DFT results

Crystal  Case  Theory  Median free path (heat carriers) [nm]  Median speed (heat carriers) [km/s]  Median lifetime (heat carriers) [ps]
olivine-type Mg2SiSe4  at 300 K  r2SCAN  33  2.3  12